Within r²SCAN+U and HSE06, Li2FeSiO4 (Pmn21) is found to have a static k value of 6.7.

LaAgTeS (R-3m) was studied in r²SCAN and r²SCAN+rVV10, where its static k value equals 15.3.

NiRh2F12 (P-1) was studied in r²SCAN+U+rVV10 and HSE06, where its static k value equals 4.9.

As2O5 (P212121) was studied in r²SCAN, where its static k value equals 8.9.

MgInGaSe4 (I-4) was studied in r²SCAN and r²SCAN+rVV10, where its static k value equals 9.0.

Cu2ZnSiTe2S2 (Fmm2) was studied in r²SCAN, where its static k value equals 11.8.

Within r²SCAN+U and HSE06, Sr2CoIrO6 (P-1) is found to have a static k value of 19.7.

Within r²SCAN+U and HSE06, La3MnO6 (Cmc21) is found to have a static k value of 23.1.

Sr3Mg2Cu2P4 (P-3m1) was studied in r²SCAN, where its static k value equals 15.2.

ZnGaON (Pca21) was studied in r²SCAN, where its static k value equals 9.7.

Within r²SCAN and r²SCAN+rVV10, HgC12N6H8Br2 (P-1) is found to have a static k value of 5.1.

BaCaSe2 (R-3m) was studied in r²SCAN and r²SCAN+rVV10, where its static k value equals 11.6.